Simulation summary

When Ti3Ni3Al2 (space group Pm) (-1% uniaxial strain along [001]) is calculated with r2SCAN, the theoretical band gap is 0.0 eV. We ran revPBE on monoclinic Nb6C5 (space group C2/m) (+2.4% uniaxial strain along [100]) and found that its theoretical band gap is 0.0 eV. In the lab, unstrained Nb6C5 (phase not stated) shows a band gap of 0 eV (a metal, no gap). When cryolite-type Na3ScCl6 (-0.8% biaxial strain in the (001) plane) is calculated with HSE06, the theoretical band gap is 5.7 eV. We ran HSE06@PBE on Al2PAs (space group R3m) (+3% biaxial strain in the (0001) plane) and found that its theoretical band gap is 2.0 eV. We ran HSE06@PBE on SnHf3O8 (space group P3m1) (-1% biaxial strain in the (10-10) plane) and found that its theoretical band gap is 5.6 eV. When ordered Sn0.1Si0.4Ge0.5 (space group Cm) (+1.2% biaxial strain in the (010) plane) is calculated with HSE06@PBE, the theoretical band gap is 0.7 eV. We ran r2SCAN on β-TaNO (space group P2_1/c) and found that its theoretical band gap is 2.3 eV. In experiments on it, the band gap is 2.4 eV. We ran HSE06@PBE on ordered Cs0.5Rb0.5F (space group R-3m) and found that its theoretical band gap is 7.4 eV.